Computed values

DFT (r2SCAN) run on Al3CuNi [No. 156] finished: density of states within about 0.4 eV of the Fermi level = 0.190 states/eV per atom
DFT (r2SCAN) run on Ti5Ge3 [P63/mcm], Ta substituting for Ge, 1 in 12 finished: density of states within about 0.4 eV of the Fermi level = 0.753 states/eV per atom